Computed values

[MACE-MPA-0 (machine-learned potential)] Ba2CdAl2O6 (space group C2/m): minimum optical phonon frequency ω_min at the Γ point (imaginary modes negative) = -83.28 1/cm
[PET-OMat-S (machine-learned potential)] tetragonal Ba3Fe2S6 (space group No. 139) (remark: not the ground state): V/N = 25 Å3/atom